Crystal  Case  Functional  Remark  Force on the projectile [eV/Å]  Distance from the projectile to the nearest F atom [Å]  Depth of the projectile (below the host's highest atom, negative above it) [Å]
aminated monoclinic HfO2(001), with 3.8 bridging NH2 and 3.8 bridging OH per nm², after adding 3.8 HF per nm²  one impact of a neutral 25 eV Ar atom, normal incidence, impact parameter 0.12 Å to F (0.3 Å above the top) and 1.94 Å to Hf (0.8 Å below the top), slab at 0 K, at the instant of peak force on the projectile  r2SCAN molecular dynamics  one trajectory, not a mean  29.0  1.55  -1.57